At the G₀W₀@r²SCAN level, tetragonal NbSe₄ (space group P4/mcc, #124) shows a lifetime of electrons at 2 eV by G0W0 of 7.2 fs, an inelastic mean free path of electrons at 2 eV by G0W0 of 1.9 nm, an inelastic mean free path of electrons at 5 eV by G0W0 of 0.6 nm, a lifetime of holes at 2 eV by G0W0 of 8.7 fs and an inelastic mean free path of holes at 2 eV by G0W0 of 2.2 nm. According to DFT (r2SCAN), a tetragonal ScZrN₂(110) slab (space group P4/mmm, #123) has a surface energy of 1.51 J/m2. At the r²SCAN+U level, tetragonal MnV₂F₆ (space group P4₂/mnm, #136) shows a theoretical band gap of 2.12 eV. At the DFT (r2SCAN) level, HfTi3N5 (space group C2/m) shows a formation energy of -1.81 eV/atom.